{"compound": "tetragonal RbAg3BrICl2", "space_group": "No. 123", "method": "PET-OMat-S (machine-learned potential)", "lowest optical-branch frequency at the BZ center (negative for an imaginary mode) [cm-1]": -80.67}
{"compound": "tetragonal Sr2RuSnO6", "space_group": "No. 87", "method": "LDA", "DOS within ~0.4 eV of EF [states/eV per atom]": 0.407, "spin polarization near EF [%]": -65.08, "maximum local spin moment [μ_B]": 1.197}